Calculated properties

According to HISS, a nearest-neighbor Va_{Si}–Cl_{C} pair in 4H-SiC (hk configuration, Si(h) and C(k) sites, total magnetic moment 1 μ_B for q = +2 and 2 μ_B for q = +1) (remark: the spin is unsure; may be a broken-symmetry spin state; such values missed their lab check) has a FWHM at 0 K of the luminescence from electron capture by a centre of charge +2 of 0.31 eV and a photoluminescence linewidth at 0 K for recombination of a valence-band hole with the defect in charge state +1 of 0.43 eV.